Calculations on Sc3NiCu2Zn3 in No. 189 with DFT-r2SCAN yield a states at the Fermi level per eV per atom of its element (Sc 3d) of 1.18, a states at the Fermi level per eV per atom of its element (Ni 3d) of 0.61, a states at the Fermi level per eV per atom of its element (Cu 3d) of 0.092 and a states at the Fermi level per eV per atom of its element (Zn 3d) of 0.013.

Calculations on HfZr3C2Te2 in No. 156 with DFT-r2SCAN yield a states at the Fermi level per eV per atom of its element (Hf 5d) of 0.29, a states at the Fermi level per eV per atom of its element (Zr 4d) of 0.36, a states at the Fermi level per eV per atom of its element (C 2p) of 0.039, a states at the Fermi level per eV per atom of its element (Te 5s) of 0.006 and a states at the Fermi level per eV per atom of its element (Te 5p) of 0.045.

With DFT-r2SCAN, we obtain for YPd3Zn9 in No. 12 a states at the Fermi level per eV per atom of its element (Y 4d) of 1.27, a states at the Fermi level per eV per atom of its element (Pd 4d) of 0.19 and a states at the Fermi level per eV per atom of its element (Zn 3d) of 0.008.

Calculations on AgAu4Zn2Si in No. 166 with DFT-r2SCAN yield a states at the Fermi level per eV per atom of its element (Ag 4d) of 0.040, a states at the Fermi level per eV per atom of its element (Au 5d) of 0.084, a states at the Fermi level per eV per atom of its element (Zn 3d) of 0.005 and a states at the Fermi level per eV per atom of its element (Si 3p) of 0.42.